Calculated properties

formula	symmetry	functional	result
cubic GaSm$_{3}$C	Pm-3m	r2SCAN	Drude plasma frequency 1.35 eV; RMS Fermi velocity 2.70 ×10⁵ m/s; interconnect figure of merit ρλ 77.0 ×10⁻¹⁶ Ω m²
monoclinic AgRh$_{2}$Sr$_{4}$	Cm	r2SCAN	volume per atom 31.9 Å³/atom
rhombohedral Ga$_{27}$As$_{25}$N$_{2}$	R3m	r2SCAN	Ga 4s projected DOS at the Fermi level (states/eV per Ga atom) 0.00; Ga 4p projected DOS at the Fermi level (states/eV per Ga atom) 0.001; As 4s projected DOS at the Fermi level (states/eV per As atom) 0.00; As 4p projected DOS at the Fermi level (states/eV per As atom) 0.004; N 2p projected DOS at the Fermi level (states/eV per N atom) 0.001
tetragonal InIr$_{3}$Sc$_{4}$	P4/mmm	r2SCAN	Sc 3d orbital occupancy per atom 1.9; occupied Sc 3d band center relative to the Fermi level -2.77 eV; Ir 5d orbital occupancy per atom 8.1; occupied Ir 5d band center relative to the Fermi level -3.05 eV; In 5s orbital occupancy per atom 1.2; occupied In 5s band center relative to the Fermi level -6.52 eV
monoclinic Sn$_{2}$Y$_{3}$Si$_{2}$	C2/m	r2SCAN	absorptive part of the interband relative permittivity at 3 eV 16; absorptive part of the interband relative permittivity at 5 eV 9.2
trigonal Cs$_{3}$YB$_{2}$O$_{6}$	P-3m1	r2SCAN	distance to the convex hull 9 meV/atom; atomization energy per atom 5.58 eV per atom; mass per unit volume 4.75 g/cm3
BaZrGeO5	C2/c	r2SCAN	splitting of the top two valence bands 0.00 eV
orthorhombic NiV$_{12}$Ge$_{3}$	Pmmm	r2SCAN	mean atoms-in-molecules (AIM) basin volume for V 11.6 Å^3; mean atoms-in-molecules (AIM) basin volume for Ni 15.9 Å^3; mean atoms-in-molecules (AIM) basin volume for Ge 18.1 Å^3
RhIr2Zn3Ga3	P-62m	r2SCAN	perceptual lightness L* 76; CIELAB a* (+ red, − green) 3; b* value 0.00; CIE 1976 a,b chroma 3
rhombohedral Sn$_{2}$Pd$_{5}$Mn$_{3}$	R-3m	r2SCAN	volume per atom 16.1 Å³/atom
cubic Pb$_{2}$K$_{2}$S$_{3}$	I2$_{1}$3	r2SCAN+rVV10	potassium electric field gradient (V$_{zz}$) 0.22 ×10²¹ V/m²; K quadrupolar asymmetry parameter η$_{Q}$ 0.00; abs(C$_{Q}$) for K 0.319 MHz; highest pure quadrupole resonance frequency of potassium 0.160 MHz; lead electric field gradient (V$_{zz}$) -11.0 ×10²¹ V/m²; Pb quadrupolar asymmetry parameter η$_{Q}$ 0.00
Ca5Y	P2/m	r2SCAN	⟨q$_{Bader}$⟩(Ca) 0.66 e; ⟨q$_{Bader}$⟩(Y) -2.79 e
rhombohedral U$_{3}$MnRb$_{2}$O$_{12}$	R-3m	r2SCAN+U shifted to the HSE06 gap	refractive index perpendicular to the c axis at 589 nm 2.19; c-axis refractive index at 589 nm 2.27
monoclinic CuN$_{2}$H$_{6}$Br	C2/c	r2SCAN+rVV10	distance to the convex hull 21 meV/atom; atomization energy per atom 3.36 eV per atom; mass per unit volume 2.71 g/cm3
triclinic CaPO$_{3}$F·2H$_{2}$O	P-1	r2SCAN+rVV10	electron effective mass 0.54 mₑ
cubic GaRhCoV	F-43m	r2SCAN	logarithmic volume derivative of the magnetic moment 0.29; bulk modulus (K) 212 GPa